At the r²SCAN level, a Ga atom (bonded to 4 O at 1.82 to 1.92 Å) in amorphous indium-gallium oxide (2:1 In:Ga) (undefected host, quenched structure no. 4) (remark: such values missed their lab check; a learned potential made the glass) shows a ⁷¹Ga quadrupolar coupling constant C_Q of -17.8 MHz and a quadrupole asymmetry parameter η of 0.66.
According to r²SCAN molecular dynamics, the recoil ejection of Ge from the surface of uncovered rutile GeO₂(110) surface (kick along the outward normal to the Ge atom, which has 6 Ge-O bonds to the surface and lies 1.09 Å below the highest atom, 1.07 nm² cell at 0 K, one trajectory after a recoil of 9.053 eV, the departing fragment being the kicked atoms with any ligands that hung on them, less any that have broken away) (remark: may be off, as the trajectory didn't conserve energy well) has a surface-ward force on the departing fragment at 10.76 fs of 7.06 eV/Å, a surface-ward force on the departing fragment at 25.04 fs of 2.50 eV/Å, a surface-ward force on the departing fragment at 42.11 fs of 2.42 eV/Å, a surface-ward force on the departing fragment at 60.11 fs of 2.14 eV/Å, a surface-ward force on the departing fragment at 87.11 fs of 1.17 eV/Å and a surface-ward force on the departing fragment at 132.11 fs of 0.34 eV/Å.
At the DD-r²SCAN level, Sn on Al's site in rhombohedral LaAlO3 (R-3c) (in its lowest form at each charge) (remark: not checked against measurements) shows a transition level (-/+) above E_v of 5.98 eV.
According to r²SCAN, the Ni-Cl pair (Ni on Cu's site and Cl on Cu's site) in Cu (Fm-3m) (108-site supercell, 3.72 Å apart, on lattice sites 3.57 Å apart, sharing 4 host neighbours) has a local magnetic moment on Ni of 0.00 μB and a local magnetic moment on Cl of 0.00 μB.
According to rev-vdW-DF2//r²SCAN+rVV10, the removal of one surface atom as AlF3(g) on AlN(0001) with 3 F per 4 outermost Al atoms, after adsorbing 1.0 HF per nm² (surface unit cell of 1.00 nm²) (remark: not checked against measurements; a rebuilt layer, which a real surface needn't reach; an upper bound; the polar slab has an unscreened field) has an energy of removal at the most favourable site found, using surface ligands where any are needed of 5.73 eV.
According to r²SCAN+rVV10, Si(111), with one H on each top Si atom, after adsorbing 5.2 HF per nm² (1.15 nm² cell) (remark: a rebuilt layer, which a real surface needn't reach; this method missed its lab check on level shifts) has a vacuum-referenced VBM of the slab's upper half of -5.90 eV and a local LUMO energy in the slab's upper half (vacuum level as zero) of -4.43 eV.
According to r²SCAN ΔSCF on r²SCAN+rVV10 geometries, a Br atom (bonded to Br, and to Hf of the surface) of intact adsorbed Br2 on hydroxylated monoclinic HfO2(-111), with 2.3 terminal OH and 2.3 bridging OH per nm² (coverage 0.76 per nm²) (remark: not checked against measurements; less sure, as electrons probably drifted into a level that the hole pulls down) has a Br 3d5/2 binding energy shift relative to Br bonded to Br in gas-phase Br₂ of -2.00 eV and a final-state contribution to the Br 3d5/2 core-level shift relative to Br bonded to Br in gas-phase Br₂ of -1.84 eV.
At the DD-r²SCAN level, a missing oxygen atom paired with nitrogen substituting for oxygen (VO–NO) in monoclinic Ga₂O₃ (4-fold Ga-coordinated O site (mean distance 2.01 Å) and 4-fold Ga-coordinated O site (mean distance 2.01 Å), total magnetic moment 1 μB for q = +2 and 0 μB for q = +1, metastable configuration for q = +2) (remark: the host also self-traps holes; such values missed their lab check) shows an E_em^vert (h⁺ capture, initial q = +1) of 0.35 eV and an optical ionization energy (vertical) for hole detrapping from charge +2 of 3.56 eV.
At the optB88-vdW//rev-vdW-DF2 level, the reaction AlH3* + CuCl* → AlH3Cl* + Cu* on Al/Cu-terminated η2-CuAl(001) (axes b < c < a) (remark: the same calculation in rev-vdW-DF2 missed its lab check; a lower path, on which other bonds change too, may exist) shows an activation energy relative to the separately adsorbed reactants of 0.84 eV.
According to r²SCAN on HSE06 geometries, interstitial oxygen paired with tungsten substituting for hafnium (Oᵢ–W(Hf)) in HfZrO₄ (Pc, No. 7) (polar orthorhombic phase, Hf and Zr in alternate (001) planes, charge +1, spin 1/2, about C1 symmetry, nucleus: O with 2 Zr at 2.02 to 2.16 Å and 1 Hf at 2.09 Å, 2.48 Å from the atom with the most spin) (remark: this charge is never the stable one) has a C_Q(¹⁷O) of 1.98 MHz and a spin-up minus spin-down electron count in the atom's Voronoi cell of 0.028 electrons.
According to r²SCAN on PBEsol geometries, Pt randomly substituted for W in W (Im3̄m, No. 229) (concentration of 12.0 per 100 host sites) has an approximate relative contribution of tungsten to the PDOS at E_F of 85 % and an approximate relative contribution of platinum to the PDOS at E_F of 15 %.
According to DD-RSH-CAM, lithium substituting for aluminum (LiAl) in rhombohedral AlF₃ (remark: this charge state isn't settled) has a Li–F nearest-neighbour bond length for charge +2 of 1.79 Å, a magnitude of the Li displacement from its lattice site for defect charge +2 of 0.04 Å, a Li–F nearest-neighbour bond length for charge +1 of 1.67 Å, a magnitude of the Li displacement from its lattice site for defect charge +1 of 0.34 Å, a Li–F nearest-neighbour bond length for charge 0 of 1.69 Å and a magnitude of the Li displacement from its lattice site for defect charge 0 of 0.51 Å.
According to HSE06, the S-for-N substitution at a threefold N bonded to three Ga, close to the interface between Si₃N₄ and the polar faces of GaN (1.0 Å from the Si₃N₄/N-face GaN(0001̄) interface (interface 2), on the GaN side) (remark: one site in one model; a metastable level; the carrier is trapped on other atoms nearby; this method missed its lab check) has a (+1/0) charge transition level above the VBM of GaN of 0.86 eV.
According to PBE0-D3(BJ)//ωB97X-D3(BJ), the gas-phase protolysis Ni(CH2CHCH2)2 + CH3C(O)OH → Ni(CH2CHCH2)(CH3C(O)O) + CH3CHCH2 (remark: the same calculation in ωB97M-V missed its lab check on transition metals' reaction enthalpies) has a heat of reaction ΔH at 298 K of -34.0 kJ mol⁻¹.
According to PBEsol, the band of the Mo-Cl stretch of Cl bonded to Mo (mixed with the skeletal bend at Mo bonded to Cl, two O and S; one mode per cell) at the reacting site after the step S-H* + MoO2Cl2 → S-MoO2Cl* + HCl on H₂S-covered zinc-blende ZnS(110) (one molecule per topmost Zn, degree of dissociation into SH and H equal to 1/3) (1.2 nm² supercell) (remark: the product may have lower forms) has an ω_harm of 429 cm^-1.
At the PBEsol ΔSCF on HSE06 geometries level, an In atom (bonded to 5 O at 2.15 to 2.32 Å and 1 N at 2.27 Å; bonded to the added N; 1.1 Å into the amorphous InGaZnO4 from the interface) at an O vacancy with added N (charge +1; 0.1 Å into the amorphous InGaZnO4 from the interface) in a stack of all-amorphous Al₂O₃-on-InGaZnO₄ stack (remark: atoms' shifts narrowly missed their lab check; one small model of the interface; includes a wider rearrangement of the stack) shows a change in the same atom's In 3d binding energy on introducing the defect of 0.13 eV, an initial-state In 3d binding energy shift relative to the same atom in the defect-free structure of 0.22 eV and a contribution of final-state screening to the indium 3d XPS shift compared with the same atom without the defect of -0.09 eV.